## NaSnSb (P63mc), on the lattice of NaGeSb
DFT (r2SCAN) results
calculated VBM–CBM gap: 0.28 eV

## KCaHgSb (potassium calcium mercury antimonide) (P-43m)
DFT (PBEsol) results
calculated lowest direct bandgap: 1.003 eV

## LuZrNO₂ (Imma)
MACE-MPA-0 (machine-learned potential) results
mean atomic volume: 13.2 Å^3/atom

## Fe₂P₂N₃Br₃ (P1)
DFT (r2SCAN) results
remark: doubtful: it includes the strain energy of another functional's geometry
E_f: -0.16 eV/atom

## intermetallic Ag₃Cu₃Ga₂ (Pmmm), in the Pd₃Cu₃Ga₂ lattice
DFT (LDA) results
calculated VBM–CBM gap: 0.00 eV

## YGeTaO₆ (P-31c)
DFT (r2SCAN) results
G_VRH: 79.76 GPa
E_Hill: 207.4 GPa
elastic stiffness constant C11: 331.9 GPa
elastic stiffness constant C12: 152.8 GPa
elastic stiffness constant C13: 110.8 GPa

## ScAlSi₂ (scandium aluminum silicide) (P-3m1)
DFT (r2SCAN) results
mean atomic volume: 17.8 Å^3/atom

## Pt5PbGe (P4/mmm)
r²SCAN-L results
E_f: -0.24 eV/atom